Q: What does HSE06 hybrid DFT give for Li3Pd2Sb (I41/amd)?
A: The calculated band-gap energy (incl. SOC) is 0.00 eV.